* ordered Hg₀.₇₅Zn₀.₂₅S (space group Cm, monoclinic): r²SCAN+rVV10 (remark: doubtful: the gap is so narrow that the bands may be inverted) mean electron mass 0.04 electron masses
* Tl₂SeSO₄F₂ (space group Pm, monoclinic): r2SCAN (remark: doubtful) mean electron mass 1.19 electron masses